The point defect Rh_{Mo} in 2H-MoS2 was studied in HSE06 hybrid DFT, where its nearest-neighbor Rh-S distance (charge state +1) equals 2.32 Å, its Rh dopant offset from the lattice site at q = +1 equals 0.27 Å, its nearest-neighbor Rh-S distance (charge state 0) equals 2.26 Å, its Rh dopant offset from the lattice site at q = 0 equals 0.48 Å, its nearest-neighbor Rh-S distance (charge state -1) equals 2.27 Å and its Rh dopant offset from the lattice site at q = -1 equals 0.55 Å.